Computed values

* a-SiO2 terminated by OH at an areal density of 4.1 nm⁻², band of the symmetric C-H stretch of CH3 bonded to Si (2 modes per cell) at the reacting site after the step O-H* + SiMe3Cl → O-SiMe2Cl* + CH4, 1.5 nm² per periodic cell: r2SCAN+rVV10 (remark: one small patch, and a learned potential made the glass; the product may have lower forms) average bond length for the stretching mode 1.093 angstrom, axial component of the bond's Cartesian interatomic force constant 30.3 eV/Å²
* otherwise H-passivated Si(001)-(2×1) surface, band of the Si-H stretch of SiH2 bonded to C and Cl (2 modes per cell) at the reacting site after the step SiH2Cl2(g) → SiH2Cl* + Cl* (at the two atoms of one dimer (bare Si and bare C)), 2.4 nm² per periodic cell: DFT-PBEsol (remark: the product may have lower forms) average bond length for the stretching mode 1.505 angstrom
* clean (0001) surface of ruthenium, band of the symmetric C-H stretch of CH3 bonded to Si (one mode per cell) at the reacting site before the step Cl* + SiMe3* → SiMe3Cl (earlier: SiMe3Cl dissociates at its bond to Cl), 1.0 nm² per periodic cell: rev-vdW-DF2 average bond length for the stretching mode 1.104 angstrom
* clean β-Si3N4(0001) surface, band of the N-C stretch of CH2 bonded to C and N (mixed with the rock of CH3 bonded to C; the 3rd highest in wavenumber of 3 such; one mode per cell) at the reacting site after the step Hf(NEtMe)4 → Hf(NEtMe)3* + NEtMe*, 1.5 nm² per periodic cell: DFT-PBEsol (remark: the product may have lower forms) average bond length for the stretching mode 1.500 angstrom
* (0001)-oriented α-Al2O3 with a hydroxylated surface (15.3 bridging OH sites/nm²), band of the O-H stretch of OH bonded to two Al (the lower in wavenumber of 2 such; one mode per cell) at the reacting site before the step O-H* + MoCl5 → O-MoCl4* + HCl, 1.4 nm² per periodic cell: DFT-PBEsol average bond length for the stretching mode 0.973 angstrom
* Ge(100)-(2×1), with one H on each dimer atom, band of the Ge-H stretch of GeH bonded to three Ge (4 modes per cell) at the reacting site after the step Ge-H* + Hf(NEtMe)4 → Ge-Hf(NEtMe)3* + HNEtMe, 1.3 nm² cell: DFT-PBEsol (remark: the product may have lower forms) average bond length for the stretching mode 1.554 angstrom
* bare AlN(10-10), band of the Mo-Cl stretch of Cl bonded to Mo (mixed with the motion of the slab's own bonds; one mode per cell) at the reacting site after the step MoO2Cl2 → MoO2Cl* + Cl*, 0.9 nm² per periodic cell: rev-vdW-DF2 (remark: the product may have lower forms) average bond length for the stretching mode 2.284 angstrom